First-principles data

WNbAl10 in P312, -3% uniaxial strain along [0001], other dimensions held by PBEsol -> average distance from each atom to its closest neighbor 2.705 Å, minimum distance from W to its nearest neighbors 2.693 Å, first-shell W bond distance (max.) 2.841 Å
Mg₂TiO₄ (magnesium orthotitanate) in Fd-3m, on the lattice of Mg2SiO4 by PBE -> average distance from each atom to its closest neighbor 1.867 Å, mean distance between the titanium site and the 4 closest atoms 1.808 Å
SnTiHf₂S₈ in Cm, +3% biaxial strain in the (100) plane, other dimensions held by PBE+D3(BJ) -> average distance from each atom to its closest neighbor 2.512 Å, minimum distance from Ti to its nearest neighbors 2.395 Å, first-shell Ti bond distance (max.) 2.572 Å
Co₂MnWP₂ in Pmn2₁, +3% biaxial strain in the (100) plane, other dimensions held by PBEsol -> average distance from each atom to its closest neighbor 2.318 Å, minimum distance from Co to its nearest neighbors 2.228 Å, first-shell Co bond distance (max.) 2.303 Å